A neutral Au-on-Pd antisite in Ag₅Au₂Pd (space group Pbam) (32 atoms per supercell, pure elements as reference) was studied in DFT-r2SCAN, where its formation enthalpy equals 0.22 eV.